Simulation summary

Formula	Symmetry	System	Functional	Remark	Defect formation energy [eV]
CdSnWO6	P42nm	neutral Cd vacancy, 36-atom cell, from the pure elements	LDA	doubtful: it includes the strain energy of another functional's geometry	5.42
rhombohedral Ca2Ir3Si	R-3m	neutral Ir vacancy (V(Ir)), 24-atom supercell, elemental reference states	r2SCAN+rVV10	-	1.46